Simulation summary

Cu6CrO8 (space group P-1, No. 2)
functional: r2SCAN
bulk modulus: 125 GPa

Mg3Al (space group I4/mmm, No. 139), no spin
functional: r2SCAN
formation energy: 0.0 eV/atom

(011) MgCoGa surface (space group Cmcm, No. 63)
functional: r2SCAN
surface energy: 1.4 J/m2

Ba3Al2P4 (space group Pnma, No. 62)
functional: HSE06
calculated least direct gap: 2.02 eV

BaPd5Si2 (space group Immm, No. 71)
functional: r2SCAN
density: 8.35 g/cm³
energy above competing phases: 4 meV/atom
cohesive energy: 4.69 eV/atom
states at Fermi level: 0.42 per eV per atom

MnPt4 (space group I4/m, No. 87)
functional: r2SCAN
volume: 15 Å³/atom

CoAsS (space group Pmn21), (110) surface, no spin
functional: r2SCAN
ionization potential: 5.2 eV

Bi4SnTe7 (space group P-3m1, No. 164)
functional: the RPA on formation and cohesion (on r2SCAN's orbitals)
remark: from white Sn
formation energy by the RPA: -0.253 eV per atom
observed: formation enthalpy = -255.8 kJ/mol (298 K, EMF)